Computed values

At the HSE06+D3(BJ) level, a sheet of InGaSe2 (space group P3m1) (1 layer) shows a calculated lowest direct band-gap energy E<sub>dir</sub> of 2.526 eV.
At the r2SCAN level, GeSi<sub>2</sub> (space group P3m1) shows a calculated lowest direct band-gap energy E<sub>dir</sub> of 1.539 eV.
When SiC (F-43m) is measured, the smallest direct gap is 6.0 eV (3C, 298 K). At the PBE0@PBE level, zinc-blende SiC shows a calculated lowest direct band-gap energy E<sub>dir</sub> of 6.419 eV.
At the PBE level, the GaAlWO<sub>6</sub>(100) surface (space group P-42<sub>1</sub>m) (4.6 Å thick layer) shows a calculated lowest direct band-gap energy E<sub>dir</sub> of 2.480 eV.